DFT results

An ordered monolayer of the thiol C11H25NS (R-SH → RS* + ½ H2, R = 11-aminoundecyl) on bare Cu(111) surface (coverage 5.21 molecules nm⁻², 2 per surface cell) was studied in r2SCAN+rVV10 on rev-vdW-DF2 geometries (remark: this kind of calculation missed its lab check; without the metal adatoms that real thiolates bind; such changes were mostly too negative), where its Φ<sub>coated</sub> − Φ<sub>uncoated</sub> equals -1.08 eV.